DFT-PBEsol predicts that Al6 As1 P5 (space group #156) (+2% biaxial strain in the (0001) plane) (remark: without LO-TO splitting) has a highest zone-center phonon of 462 cm⁻¹.